Computed values

DFT-r2SCAN predicts that Mn2NiAu2 (I4/mmm) has a shear modulus G of 37 GPa and a Young's modulus E of 101 GPa. DFT-r2SCAN gives Th2Os (I4/mcm) a shear modulus G of 16 GPa and a Young's modulus E of 46 GPa. DFT-r2SCAN gives MgAl2Si2 (P-3m1) a shear modulus G of 40 GPa and a Young's modulus E of 100 GPa. DFT-r2SCAN gives PtTiS2 (R-3m) a shear modulus G of 44 GPa and a Young's modulus E of 115 GPa.